Simulation summary

| Formula | Symmetry | Method | ΔHf [eV atom⁻¹] |
|---|---|---|---|
| AuBa | Pnma | DFT-r2SCAN | -0.8 |
| Bi4Sr8OF2 | I4/mmm | r2SCAN+rVV10 | -2.0 |
| Sr4N2ClF | R-3m | DFT-r2SCAN | -1.9 |
| In2AuAg | Amm2 | DFT-r2SCAN | -0.1 |
| Y2Cu2Sn3 | Cmcm | DFT-r2SCAN | -0.5 |
| HfNa2TeO6 | R-3 | DFT-r2SCAN | -2.3 |
| (NO2)2(S3O10) | Cc | r2SCAN+rVV10 | -0.9 |
| ThTlSe2Cl | P21/m | r2SCAN+rVV10 | -1.7 |
| CaSi6N8 | Imm2 | DFT-r2SCAN | -1.3 |
| TlInC2O6 | C2/c | DFT-r2SCAN | -1.5 |
| NdHoCl3 | C2/m | r2SCAN+rVV10 | -2.2 |
| Bi2In15Ba2 | R-3m | DFT-r2SCAN | -0.2 |
| Pt7MnY2P3 | I-4m2 | DFT-r2SCAN | -1.1 |
| In4NiY | Cmcm | DFT-r2SCAN | -0.4 |
| ZrNpSr2O6 | C2/m | r2SCAN+U | -3.5 |
| 2H-TaLiS2 | - | DFT-r2SCAN | -1.4 |
| NiCoFeTa | Pmmm | DFT-r2SCAN | -0.1 |
| HfNiSrS3 | P21/m | DFT-r2SCAN | -1.7 |
| CrTl2F5 | P4/mmm | r2SCAN+U | -2.5 |
| InPt8Rh4 | C2/m | DFT-r2SCAN | -0.1 |
| MgPt2Cu | Cmmm | DFT-r2SCAN | -0.5 |
| lanthanum indate (LaInO3) | P21/m | DFT-r2SCAN | -2.7 |
| Co4La | I4/mmm | DFT-r2SCAN | 0.1 |
| Bi2SnLa4 | I-42d | r2SCAN+rVV10 | -1.1 |